Simulation summary

triclinic C2H6N4S [P-1, No. 2] by r2SCAN+rVV10 => elastic tensor component C24 -1.3 GPa, elastic tensor component C25 -1.4 GPa, elastic tensor component C26 -4.1 GPa, elastic tensor component C34 -2.8 GPa, elastic tensor component C35 -2.2 GPa, elastic tensor component C36 -0.7 GPa